First-principles data

Fe6BSiGe in P-6, #174
functional: HSE
DOS within ~0.4 eV of E_F: 0.268 states/eV per atom
spin polarization near the Fermi level: -18.79 %
largest atomic spin magnetic moment: 2.749 μ_B
energy of mixing ΔE_mix (reference states: Fe6BGe2 and Fe6BSi2, both in space group P-62m): -2.659 meV per atom

ZrNbMoN3 in P6322, #182
functional: HISS
DOS within ~0.4 eV of E_F: 0.214 states/eV per atom

Pt6SnPb5 in R32, #155
functional: r²SCAN
DOS within ~0.4 eV of E_F: 0.424 states/eV per atom
largest normal-mode wavenumber at the simulation cell's Brillouin-zone center: 166.7 cm^-1
energy of mixing ΔE_mix (reference states: PtSn and PtPb, both in space group P63/mmc): 0.654 meV per atom

VRuCoPt in Pmmm, #47
functional: HISS
DOS within ~0.4 eV of E_F: 0.323 states/eV per atom
largest normal-mode wavenumber at the simulation cell's Brillouin-zone center: 302.7 cm^-1